Calculated properties

Compound & Symmetry & System & Method & Remark & Result \\
\hline
Ta2Nb4Mo3W3 & Cm & - & HSE06 & - & average volume per atom 16.6 A^3/atom \\
CuRh4Ti5 & P4/mmm & - & PBEsol & without LO-TO splitting & highest Γ-point phonon frequency 269 cm-1 \\
W2Au3Zn & P4/mmm & - & r²SCAN & - & enthalpy of formation 0.29 eV per atom \\
intermetallic Ag$_{5}$In & P4/mmm, tetragonal & - & r2SCAN+SOC & - & electronic density of states near the Fermi level (within about 0.2 eV) 0.280 states/eV per atom \\
gadolinium gold fluoride (GdAuF$_{6}$) & R$\bar{3}$, rhombohedral & - & HSE06 & doubtful: the cells may be in different spin or electronic states, so their differences needn't come from the stated change & theoretical energy gap 2.63 eV \\
F1 Rb1 S2 Sn1 & P2$_{1}$/m, monoclinic & - & PBEsol & - & wavenumber of the lowest-lying optical phonon at the Brillouin zone centre (negative if imaginary) 29.48 cm-1 \\
intermetallic Hf$_{3}$Pt$_{2}$ & P$\bar{3}$m1, trigonal & - & AM05 & - & wavenumber of the lowest-lying optical phonon at the Brillouin zone centre (negative if imaginary) 61.92 cm-1 \\
cesium silver magnesium telluride (CsAgMgTe$_{2}$) & I$\bar{4}$m2, tetragonal & uniaxial [100] strain of -1.5% & PBEsol & - & strain energy 1.055 meV atom⁻¹; uniaxial stress (+ tensile, − compressive) -0.692 GPa \\
cadmium scandium sulfide (CdScS$_{2}$) & R$\bar{3}$m, rhombohedral & - & PBEsol & - & Debye temperature from elastic constants 316.7 K \\
La2Al2SeS3 & Pm & - & r²SCAN & - & enthalpy of formation -1.63 eV per atom \\
Ba1 F6 Ge1 & R$\bar{3}$, rhombohedral & - & PET-MAD-S 1.6 (machine-learned potential) & - & wavenumber of the lowest-lying optical phonon at the Brillouin zone centre (negative if imaginary) 76.07 cm-1 \\
Cu3Au-type Pt$_{3}$Cd & - & - & rSCAN & - & average volume per atom 16.1 A^3/atom \\
zirconium niobium fluoride (ZrNbF$_{6}$) & Fm$\bar{3}$m, cubic & lattice fixed to that of TiNbF$_{6}$ & r²SCAN & - & mean nearest-neighbour distance 2.010 Å; mean Zr-site bond distance (CN = 6) 2.009 Å \\
YTlSSe & P-6m2 & - & LC-ωPBE & - & elastic tensor component C$_{33}$ 87.27 GPa; elastic tensor component C$_{44}$ 24.08 GPa; Hill-averaged Poisson ratio 0.265; longitudinal sound velocity v$_{l}$ (polycrystalline) 3.690 km/s; polycrystalline shear wave velocity 2.087 km/s; Debye temperature from elastic constants 229.3 K \\
hafnium ruthenium cobalt phosphide (HfRuCoP$_{2}$) & I$\bar{4}$m2, tetragonal & - & MS1 & - & theoretical energy gap 0.00 eV \\
HfPt6Si4 & P-6m2 & - & PET-OMat-S (machine-learned potential) & - & enthalpy of formation -0.75 eV per atom \\
tetragonal BeAg2I4 & I-42m, no. 121 & - & DD-r2SCANH & - & theoretical direct band gap 4.362 eV \\
cadmium tin nitride (CdSnN$_{2}$) & I$\bar{4}$2d, tetragonal & - & r²SCAN & - & theoretical energy gap 0.00 eV \\
Mo1 S3 Ta1 Te1 & P3m1, trigonal & - & HSE06+D3(BJ) & - & electronic density of states near the Fermi level (within about 0.2 eV) 0.192 states/eV per atom; spin polarisation near the Fermi level -74.33 %; largest on-site spin moment 0.374 μ_B \\
Rb2 S1 Sb2 Se2 Te1 & P1, triclinic & - & PET-OMAD-S (machine-learned potential) & - & average volume per atom 36.2 A^3/atom \\
intermetallic Ca$_{2}$Ga$_{3}$Zn & Cm, monoclinic & - & r²SCAN & - & average volume per atom 20.8 A^3/atom \\
intermetallic MgScPdCu & F$\bar{4}$3m, cubic & - & MACE-MPA-0 (machine-learned potential) & without LO-TO splitting & highest Γ-point phonon frequency 227 cm-1 \\
S5 Te3 Ti4 & P3m1, trigonal & - & BEEF-vdW & - & enthalpy of formation -1.07 eV per atom \\
gold tin bismuth antimonide (Au$_{3}$Sn$_{6}$BiSb$_{2}$) & C2/m, monoclinic & - & vdW-DF3-opt2 & doubtful: it includes the strain energy of another functional's geometry & enthalpy of formation -0.08 eV per atom \\